Calculated properties

NiAgSn2 in P21/m by PET-OMat-S (machine-learned potential) (remark: doubtful: it relaxed to a cell whose proportions differ from the given one's by over 8%) -> wavenumber of the lowest-lying optical phonon at the Brillouin zone centre (negative if imaginary) 34.46 cm-1
PtSiCSn in Pmm2 by MACE-MPA-0 (machine-learned potential) (remark: without LO-TO splitting) -> top zone-centre optical mode 605 cm-1
rhombohedral MoO$_{12}$Sc$_{6}$ in R-3 by MS1 -> cell volume per atom 11.6 Å3/atom
tetragonal CdHg$_{2}$MgSe$_{4}$ in P4mm by hybrid DFT (HSE06) -> calculated bandgap 0.00 eV
CsAlS2 in C2/c, -2.25% uniaxial strain along [010], other dimensions held by DFT (r2SCAN) -> m$_{h}$* (harmonic average over directions) 1.945 m₀, strain energy 1.471 meV atom⁻¹, axial stress under uniaxial loading (tensile positive) -0.605 GPa
tetragonal Ge$_{4}$ScTiZr$_{4}$ in P4/m by PET-OMat-S (machine-learned potential) -> cell volume per atom 19.1 Å3/atom
monoclinic Al$_{3}$La$_{3}$Ru$_{2}$ in C2/m by r2SCAN+D3(BJ) -> cell volume per atom 23.4 Å3/atom
monoclinic Al$_{4}$Cu$_{2}$Ta$_{3}$ in C2/m by DFT (r2SCAN) -> crystallographic density D$_{x}$ 9.470 g/cm^3, ⟨d$_{NN}$⟩ 2.530 Å, unit-cell parameter a 9.376 Å, lattice parameter b 4.239 Å, lattice parameter c 7.917 Å, lattice angle β of the conventional cell 119.9 deg
ZrRu2Sn in Fm-3m by optB86b-vdW -> formation enthalpy -0.60 eV atom⁻¹
Heusler MnPd$_{2}$Sb in Fm-3m by PET-OMat-S (machine-learned potential) -> wavenumber of the lowest-lying optical phonon at the Brillouin zone centre (negative if imaginary) 88.33 cm-1
hexagonal GaMnNi$_{6}$ in P-6m2 by optB88-vdW -> density of states within about 0.2 eV of the Fermi energy 1.112 states/eV per atom, spin polarisation near the Fermi level -31.22 %, maximum local spin moment 3.226 Bohr magnetons
cubic CuIr$_{3}$N in Pm-3m by PET-OMat-S (machine-learned potential) (remark: without LO-TO splitting) -> top zone-centre optical mode 317 cm-1
orthorhombic Fe$_{2}$Pd$_{6}$V in Fmmm, -3% uniaxial strain along [001] by DFT (PBEsol) (remark: doubtful) -> distance from Pd to its farthest first-shell neighbor 2.847 Å, mean transverse normal strain 1.202 %
orthorhombic HfNb$_{2}$O$_{8}$W in Cmmm, on the lattice of Nb2WTiO8 by DFT (r2SCAN) -> ⟨d$_{NN}$⟩ 1.969 Å, average distance from the Hf site to its 6 nearest neighbors 2.086 Å
antiperovskite Sc3InN in Pm-3m by r2SCAN-L -> density of states within about 0.2 eV of the Fermi energy 0.507 states/eV per atom
cubic CdPd$_{7}$ in Fm-3m by r2SCAN+D3(BJ) (remark: doubtful) -> density of states within about 0.2 eV of the Fermi energy 1.330 states/eV per atom
hexagonal InNi$_{3}$ by PBEsol+DMFT -> highest long-lived on-site d-electron moment in the paramagnetic (PM) phase 0.182 Bohr magnetons, maximum short-time (τ = 0) d-shell moment 1.003 Bohr magnetons, quasiparticle mass renormalization 1.871
orthorhombic N$_{2}$Sn$_{3}$Ta$_{2}$Zr$_{3}$ in Fmmm by PET-OMAD-S (machine-learned potential) -> formation enthalpy -0.23 eV atom⁻¹
CsIrS2 in No. 160 by hybrid DFT (HSE06) (remark: without LO-TO splitting) -> top zone-centre optical mode 345 cm-1
hexagonal CuLaPb in P6$_{3}$mc by DFT (PBEsol) -> cell volume per atom 24.4 Å3/atom
rhombohedral B$_{4}$GaP$_{5}$ in R3m, -0.5% biaxial strain in the (0001) plane by PET-OMat-S (machine-learned potential) -> strain energy 0.528 meV atom⁻¹, average in-plane normal stress (+ tensile, − compressive) -1.334 GPa
tetragonal Al$_{4}$Co$_{5}$NiTi$_{2}$ in I4/mmm by BLYP -> density of states within about 0.4 eV of the Fermi energy 0.675 states/eV per atom
monoclinic La$_{4}$O$_{4}$S$_{3}$Se in Cm, at 2 GPa by DFT (PBEsol) -> calculated bandgap 1.02 eV
trigonal AgCo$_{9}$Sn$_{2}$ in P-3m1 by MACE-MPA-0 (machine-learned potential) -> incompressibility 173 GPa